Calculated properties

We ran rev-vdW-DF2 on the reaction AlBrI* → AlI* + Br* on Al-terminated γ-TiAl(110) and found that its breaking Al-Br bond distance at the TS is 3.30 Å, its ν_imag of the transition state (magnitude, slab frozen) is 41 cm^-1, its net Bader charge on the adsorbate in the activated complex is -1.03 e and its ZPE difference between transition state and initial state is -0.01 eV.
We ran rev-vdW-DF2 on the loss of bromine from Al(CH3CH(CH2)CH3)3Br* to form Al(CH3CH(CH2)CH3)3* and Br* on aluminum-terminated Al3Ti(110) and found that its breaking Al-Br bond distance at the TS is 3.51 Å, its ν_imag of the transition state (magnitude, slab frozen) is 28 cm^-1, its net Bader charge on the adsorbate in the activated complex is -0.90 e and its ZPE difference between transition state and initial state is 0.01 eV.
We ran rev-vdW-DF2 on the bond-breaking step that turns adsorbed AlBrCl into adsorbed AlCl plus bromine adatom on Al/Sc-terminated Al3Sc(111) and found that its breaking Al-Br bond distance at the TS is 3.20 Å, its ν_imag of the transition state (magnitude, slab frozen) is 60 cm^-1, its net Bader charge on the adsorbate in the activated complex is -0.75 e and its ZPE difference between transition state and initial state is -0.01 eV.
We ran rev-vdW-DF2 on Al(C2H5)3Br(a) → Al(C2H5)3(a) + Br(a) on the Al-terminated (110) face of Al3Ta (remark: the barrier may be too low, as DFT didn't follow the whole path) and found that its breaking Al-Br bond distance at the TS is 3.46 Å, its ν_imag of the transition state (magnitude, slab frozen) is 31 cm^-1, its net Bader charge on the adsorbate in the activated complex is -0.88 e and its ZPE difference between transition state and initial state is 0.00 eV.